First-principles data

r²SCAN+rVV10 predicts that FrMgI3 [P63/mmc] has a gap slope with pressure of -68.2 meV/GPa, a calculated gap slope with log volume of 1.04 eV, a calculated least direct gap slope with log volume of 0.73 eV and a hydrostatic bulk modulus of 15.3 GPa.

r²SCAN+rVV10 predicts that Sr2RhBiN [P4/mmm] has a resistivity times mean free path along worst axis of 32.4 ×10⁻¹⁶ Ω m².

r²SCAN+U+rVV10 predicts that MnGe3I8 [R-3m] has an electron density of states mass of 0.53 m_e, an effective density of conduction states at 300 K of 9.8e+18 per cm³, a distance to the next conduction band of its spin of 0.03 eV, a hole mass of 1.7 m_e, a hole density of states mass of 8.3 m_e and an effective density of valence states at 300 K of 6e+20 per cm³.

DFT-r2SCAN predicts that Ca5MgIn4 [P4/mmm] has a colour CIELAB (L*) of 81, a colour CIELAB (a*) of 1, a colour CIELAB (b*) of 1 and a colour CIELAB (C*) of 2.

DFT-r2SCAN predicts that YbAmO4 [R-3m] has a states at Fermi level with spin-orbit coupling of 0.32 per eV per atom.

r²SCAN+U+rVV10 gives LiNiCl4 [P-1] a mean Bader charge (Li) of 0.90 e, a mean Bader charge (Ni) of 1.16 e and a mean Bader charge (Cl) of -0.52 e.

DFT-r2SCAN gives Au4In3Ga4 [Immm] a field gradient Vzz (Ga) of -3.56 ×10²¹ V/m², a field gradient's asymmetry (Ga) of 0.54, a quadrupole coupling size (Ga) of 14.7 MHz and a highest NQR line (Ga) of 7.71 MHz.

DFT-r2SCAN predicts that Y3ZnSi2 [Pnma] has a states at the Fermi level per eV per atom of its element (Y 4d) of 0.68, a states at the Fermi level per eV per atom of its element (Zn 3d) of 0.015 and a states at the Fermi level per eV per atom of its element (Si 3p) of 0.13.